DFT results

At the r2SCAN+U level, Na2VO(P2O7) (P4bm) shows an energy above hull (E_hull) of 48 meV atom⁻¹ and a crystallographic density Dx of 2.87 g cm⁻³.

At the r2SCAN+rVV10 level, BaSr2GeI8 (P2/m) shows a mean Bader atomic volume of barium of 29.7 Å3, a mean Bader atomic volume of strontium of 20.8 Å3, a mean Bader atomic volume of germanium of 19.7 Å3 and a mean Bader atomic volume of iodine of 54.7 Å3.

According to r2SCAN+rVV10, RbLuMnTe3 (Cmcm) has a rubidium electric field gradient (Vzz) of 0.82 ×10²¹ V/m², a quadrupole asymmetry parameter for rubidium of 0.51, a Rb NQCC (absolute value) of 2.64 MHz, a frequency of the uppermost Rb NQR line of 1.37 MHz, a lutetium electric field gradient (Vzz) of 7.33 ×10²¹ V/m² and a quadrupole asymmetry parameter for lutetium of 0.06.

At the r²SCAN level, TlHSeO4 (P21/m) shows an effective mass of electrons of 0.64 m_0.

At the r²SCAN level, Ca5Ge2As (I4/mcm) shows a mean Bader atomic volume of calcium of 16.2 Å3, a mean Bader atomic volume of germanium of 38.2 Å3 and a mean Bader atomic volume of arsenic of 48.2 Å3.

According to r²SCAN, Sr2Pd3PtSn4 (P-4m2) has a Fermi-level DOS including spin-orbit effects of 0.45 per eV per atom.

At the r2SCAN with spin–orbit coupling level, K2PbS2 (P21/c) shows a magnitude of the valence-band spin splitting of 0.00 meV, a spin-splitting coefficient αVB of 0.00 eV Å, a conduction-band spin splitting of 0.00 meV and a conduction-band spin-splitting coefficient α of 0.00 eV Å.

At the r2SCAN+U level, CoVO4 (Cmcm) shows a pressure coefficient of the band gap dE_g/dP of 2.1 meV/GPa, a calculated band-gap deformation potential dE_g/d ln V of -0.25 eV, a calculated direct-gap volume deformation potential aV of -0.42 eV and a hydrostatic bulk modulus of 118 GPa.

According to r²SCAN, Sc3Mg4In (Immm) has an indium electric field gradient (Vzz) of -11.8 ×10²¹ V/m², a quadrupole asymmetry parameter for indium of 0.25, an In NQCC (absolute value) of 221 MHz and a frequency of the uppermost In NQR line of 36.7 MHz.

At the r²SCAN level, Tm2Cr2C3 (C2/m) shows a Bader partial charge averaged over Tm sites of 1.67 e, a Bader partial charge averaged over Cr sites of 0.97 e and a Bader partial charge averaged over C sites of -1.76 e.

According to r2SCAN+U, LiNpO2(AsO4) (P-1) has a mean Bader atomic volume of lithium of 3.4 Å3, a mean Bader atomic volume of neptunium of 14.9 Å3, a mean Bader atomic volume of arsenic of 7.7 Å3 and a mean Bader atomic volume of oxygen of 16.8 Å3.

According to r²SCAN, LaAu3Al7 (R-3c) has a shear modulus G of 70.2 GPa, a modulus of elasticity of 173 GPa, a Poisson's ratio ν of 0.23, a crystallographic density Dx of 7.49 g cm⁻³, a hydrostatic bulk modulus of 107 GPa and a universal elastic anisotropy (AU) of 0.26.